DFT results

According to r2SCAN+U, trigonal NiPtIrO<sub>6</sub> (space group P-31c) has an average on-site harmonic force constant for nickel of 130 N/m, an average on-site harmonic force constant for platinum of 656 N/m, an average on-site harmonic force constant for iridium of 652 N/m and an average on-site harmonic force constant for oxygen of 242 N/m.
According to r2SCAN, half-Heusler TbNiSb has an average on-site harmonic force constant for terbium of 152 N/m, an average on-site harmonic force constant for nickel of 86 N/m and an average on-site harmonic force constant for antimony of 143 N/m.
At the r2SCAN level, orthorhombic TbNiGe<sub>2</sub> (space group Cmcm) shows a superconducting gap Δ neglecting 4f magnetic moments of 0.10 meV, a superconducting penetration depth λ<sub>L</sub> (4f moments omitted) of 52 nm, a ξ (no 4f moments) of 830 nm, an electronic specific heat coefficient γ including electron-phonon enhancement of 5.6 mJ/(K² mol of formula units), a density of states at the Fermi level for both spins of 0.40 per eV per atom and a Drude plasma energy of 4.6 eV.
At the r2SCAN+rVV10 level, orthorhombic Sr<sub>2</sub>MgSb<sub>2</sub> (space group Cmc2<sub>1</sub>) (300 K) shows a grain-interior phonon thermal conductivity parallel to a at 100 nm grain size of 1.9 W/m-K, a b-axis lattice thermal conductivity of a single 100 nm grain of 1.0 W/m-K and a κ<sub>L</sub> along c in a single 100 nm grain of 1.6 W/m-K.
According to r2SCAN + SOC, valence-band holes in monoclinic Sn<sub>4</sub>TeS<sub>3</sub> (space group Pm) (remark: The undoped crystal's own electrons and holes change the coefficient by 10 μV/K or more up to 10¹⁸ per cm³ at 600 K and up to 10¹⁹ at 900 K, and the second set's often at heavier doping and lower temperature too. Those values hang on the gap, and on giving electrons and holes the same relaxation time. r2SCAN usually makes a gap too narrow. HSE06 gives these bands a gap of 0.67 eV) has a thermoelectric power at 900 K and a carrier density of 1e+18 cm⁻³ of 84 μV/K, a thermoelectric power at 900 K and a carrier density of 1e+19 cm⁻³ of 302 μV/K, a thermoelectric power at 900 K and a carrier density of 1e+20 cm⁻³ of 175 μV/K and a thermoelectric power at 900 K and a carrier density of 1e+21 cm⁻³ of 62 μV/K.
At the HSE06 level, As2SO6 (space group P21212) shows a clamped-ion dielectric permittivity ε(∞) of 3.16, a n of 1.78, an optical birefringence of 0.172, a sub-bandgap reflectance of 0.078 and a high-frequency polarizability α<sub>∞</sub> of 12.5 Å³ per formula unit.
According to r2SCAN, trigonal TlRaIO<sub>6</sub> (space group P312) has a vibrational Helmholtz free energy at 50 K of 60 meV/atom, a vibrational Helmholtz free energy at 100 K of 57 meV/atom, a vibrational Helmholtz free energy at 200 K of 42 meV/atom, a vibrational Helmholtz free energy at 298 K of 20 meV/atom, a vibrational Helmholtz free energy at 600 K of -85 meV/atom and a vibrational Helmholtz free energy at 1000 K of -279 meV/atom.
At the PBEsol + SOC level, tetragonal LaSbTe (space group P4/nmm) shows a ρ(300 K) of 36.0 uOhm cm.
At the r2SCAN level, orthorhombic rubidium permanganate (space group Pnma) shows a max. phonon frequency of 1027 cm^-1, a highest zone-center longitudinal optical phonon frequency of 1027 cm^-1, an average phonon frequency ⟨ω⟩ of 371 cm^-1, a θ<sub>D</sub> (from mean phonon frequency) of 711 K, a largest frequency gap in the phonon band structure of 500 cm^-1 and a zero-point energy of 68.9 meV/atom.
According to r2SCAN, orthorhombic Sr<sub>2</sub>Si<sub>2</sub>O<sub>5</sub>(OH)<sub>2</sub>·H<sub>2</sub>O (space group Fdd2) (300 K) has an ω at 50% κ<sub>ph</sub> accumulation of 58 cm^-1 and an ω at 90% κ<sub>ph</sub> accumulation of 153 cm^-1.
At the r2SCAN level, half-Heusler HfCoBi shows an average on-site harmonic force constant for hafnium of 178 N/m, an average on-site harmonic force constant for cobalt of 163 N/m and an average on-site harmonic force constant for bismuth of 194 N/m.
According to r2SCAN+U and HSE06, Ruddlesden–Popper potassium tetrafluoronickelate(II) has a static k value of 6.0.